First-principles data

the reaction Ta(NH3)I3* → TaI3* + NH3* on N-terminated ε-TaN(10-11) | optB88-vdW//rev-vdW-DF2 (remark: the same calculation in rev-vdW-DF2 missed its lab check; only an estimate, as no saddle converged) | intrinsic activation energy of the surface step, from the adsorbed reactant: 0.72 eV
splitting of surface-bound Si$_2$Cl$_6$ into 2 surface-bound SiCl$_3$ fragments on silicon-terminated NiSi$_2$(111) | RPBE//rev-vdW-DF2 (remark: a lower path, on which other bonds change too, may exist; only an estimate, as no saddle converged; the reactant is unbound in this method, so this means little) | intrinsic activation energy of the surface step, from the adsorbed reactant: 1.57 eV
elementary step *Al(acac)I → *Al(acac) + *I on the Al/Ni termination of NiAl(110), acac: acetylacetonate | optB88-vdW//rev-vdW-DF2 (remark: the same calculation in rev-vdW-DF2 missed its lab check; the saddle has no imaginary mode on a rigid slab; an earlier saddle may be higher) | intrinsic activation energy of the surface step, from the adsorbed reactant: 0.30 eV
CH$_2$CH* dissociation into CH$_2$* + CH* on the silicon-terminated (210) surface of TiSi (b < c < a setting) | RPBE//rev-vdW-DF2 | intrinsic activation energy of the surface step, from the adsorbed reactant: 1.55 eV
reaction CH$_3$CCCCH$_2$* → CH$_2$CCCCH$_2$* + H* on Ru/Si-terminated CsCl-type RuSi(110) | optB88-vdW//rev-vdW-DF2 (remark: the same calculation in rev-vdW-DF2 missed its lab check) | intrinsic activation energy of the surface step, from the adsorbed reactant: 0.89 eV
elementary step CH3CHC(O)CCHC* + * → CH2CHC(O)CCHC* + H* on Mo(110) | r2SCAN+rVV10//rev-vdW-DF2 (remark: the same calculation in rev-vdW-DF2 missed its lab check) | intrinsic activation energy of the surface step, from the adsorbed reactant: 0.32 eV
N$_2$H$_4$* → 2 NH$_2$* on Rh(211) | RPBE//rev-vdW-DF2 | intrinsic activation energy of the surface step, from the adsorbed reactant: 0.26 eV | TS energy vs. gas-phase reactant: -0.67 eV
NHNH* → NHN* + H* on Cu(111) | optB88-vdW//rev-vdW-DF2 (remark: the same calculation in rev-vdW-DF2 missed its lab check) | intrinsic activation energy of the surface step, from the adsorbed reactant: 1.20 eV | TS energy vs. gas-phase reactant: 0.29 eV
AlHCl$_2$* dissociation to AlHCl* + Cl* on the Al$_3$Sc(111) surface exposing both Al and Sc | r2SCAN+rVV10//rev-vdW-DF2 (remark: the same calculation in rev-vdW-DF2 missed its lab check) | intrinsic activation energy of the surface step, from the adsorbed reactant: 0.04 eV | TS energy vs. gas-phase reactant: -1.75 eV
elementary step CH3CNC* + * → CH2CNC* + H* on Ru(10-15) | r2SCAN+rVV10//rev-vdW-DF2 (remark: the same calculation in rev-vdW-DF2 missed its lab check) | intrinsic activation energy of the surface step, from the adsorbed reactant: 0.48 eV
SiCl$_2$I* → SiCl$_2$* + I* on the Si-terminated tetragonal MoSi$_2$(112) surface | optB88-vdW//rev-vdW-DF2 (remark: the same calculation in rev-vdW-DF2 missed its lab check) | intrinsic activation energy of the surface step, from the adsorbed reactant: 0.24 eV
C$_2$H$_4$* dissociation to CH$_2$CH* + H* on the CoSi$_2$(110) surface exposing both Co and Si | optB88-vdW//rev-vdW-DF2 (remark: the same calculation in rev-vdW-DF2 missed its lab check) | intrinsic activation energy of the surface step, from the adsorbed reactant: 1.31 eV | TS energy vs. gas-phase reactant: -0.18 eV
SiH$_3$F* dissociation to SiH$_3$* + F* on the NiSi(111) surface exposing both Ni and Si | rev-vdW-DF2 (remark: this method missed its lab check) | intrinsic activation energy of the surface step, from the adsorbed reactant: 0.71 eV | TS energy vs. gas-phase reactant: 0.40 eV
C$_2$H$_5$* → CH$_3$* + CH$_2$* on Pt(111) | optB88-vdW//rev-vdW-DF2 (remark: the same calculation in rev-vdW-DF2 missed its lab check) | intrinsic activation energy of the surface step, from the adsorbed reactant: 1.72 eV
the reaction CH2NH* → CHNH* + H* on Si/Ti-terminated Ti5Si3(0001) | RPBE//rev-vdW-DF2 (remark: its magnetic state may differ from rev-vdW-DF2's; the program warned about an electronic state) | intrinsic activation energy of the surface step, from the adsorbed reactant: 0.52 eV
formation of Mo* and cyclo[CCHCHCHCH]* from Mo(cyclo[CCHCHCHCH])* on the Mo$_3$Si(110) surface terminated by Si atoms | rev-vdW-DF2 (remark: this method missed its lab check; a much lower path may exist) | intrinsic activation energy of the surface step, from the adsorbed reactant: 2.49 eV